Q: What does r2SCAN give for ordered Zr0.25Ti0.75 (space group P6_3/mmc, No. 194)?
A: The magnetic moment per atom is 0.00 μB/atom.

Task: estimate the r2SCAN result for YAuSi (space group P-62m, No. 189).
Answer: magnetic moment per atom 0.00 μB/atom

Task: estimate the r2SCANh result for La6WO12 (space group R-3, No. 148).
Answer: magnetic moment per atom 0.00 μB/atom

Q: What does r2SCAN+rVV10 give for NaCaTiTaO6 (space group Pc, No. 7)?
A: The magnetic moment per atom is 0.00 μB/atom.

Q: What does r2SCAN give for Ta4NiGa (space group I422, No. 97)?
A: The magnetic moment per atom is 0.00 μB/atom.

Task: estimate the HSE06+D3 result for AgCd2GaTe4 (space group I-42m, No. 121).
Answer: magnetic moment per atom 0.00 μB/atom

Q: What does r2SCAN give for Au2SbS2 (space group C2/m)?
A: The magnetic moment per atom is 0.00 μB/atom.

Q: What does r2SCAN give for Ba2Ni5Si4 (space group C2/m, No. 12)?
A: The magnetic moment per atom is 0.00 μB/atom.